Computed values

La2CuO4 (Cmce) / r²SCAN+U with independent particles and r²SCAN+U's gap / spread of the absorption onset energy E_onset between polarisations: 0.95 eV / ε∞ (IPA): 5.44 / abs. coeff. (589 nm): 4.52 per μm / photovoltaic efficiency limit for an absorber thickness of 30 nm: 8.1 %; vs experimental value: electronic permittivity 5
Sb3AsTe6 (P21/m) / r²SCAN+D4 with independent particles and HSE06's gap / spread of the absorption onset energy E_onset between polarisations: 0.17 eV / photovoltaic efficiency limit for an absorber thickness of 500 nm: 6.5 % / ε∞ (IPA): 24.62 / abs. coeff. (589 nm): 59.12 per μm
ordered Cd0.5Zn0.5Se (P-4m2) / r²SCAN with independent particles and HSE06's gap / spread of the absorption onset energy E_onset between polarisations: 0.12 eV / ε∞ (IPA): 6.16
AgIrF7 (Pnma), gap: own, wavelength: 589, thickness: 500 / r²SCAN with independent particles and r²SCAN0's gap / spread of the absorption onset energy E_onset between polarisations: 0.06 eV / abs. coeff. (589 nm): 0.00 per μm / photovoltaic efficiency limit for an absorber thickness of 500 nm: 3.2 % / ε∞ (IPA): 3.67 / V-number: 6.0
jeppeite (K2Ti6O13), gap: HSE06, wavelength: 589, thickness: 500 / r²SCAN with independent particles and HSE06's gap / spread of the absorption onset energy E_onset between polarisations: 0.00 eV / abs. coeff. (589 nm): 0.00 per μm / photovoltaic efficiency limit for an absorber thickness of 500 nm: 0.0 % / ε∞ (IPA): 4.41 / V-number: 23.3
BaBi2O6 (P-31m), gap: HSE06, wavelength: 589, thickness: 500 / r²SCAN with independent particles and HSE06's gap / spread of the absorption onset energy E_onset between polarisations: 0.13 eV / abs. coeff. (589 nm): 0.00 per μm / photovoltaic efficiency limit for an absorber thickness of 500 nm: 1.9 % / ε∞ (IPA): 3.87 / V-number: 16.6
NaErTi2O6 (Pmn21), gap: HSE06, wavelength: 589, thickness: 500 / r²SCAN with independent particles and HSE06's gap / spread of the absorption onset energy E_onset between polarisations: 0.04 eV / abs. coeff. (589 nm): 0.00 per μm / photovoltaic efficiency limit for an absorber thickness of 500 nm: 0.0 % / ε∞ (IPA): 4.89 / V-number: 21.2
Na3Bi2(BO3)3 (P21/c), gap: own, wavelength: 589, thickness: 500 / r²SCAN with independent particles and r²SCANh's gap / spread of the absorption onset energy E_onset between polarisations: 0.17 eV / abs. coeff. (589 nm): 0.00 per μm / photovoltaic efficiency limit for an absorber thickness of 500 nm: 0.0 % / ε∞ (IPA): 3.42 / V-number: 28.4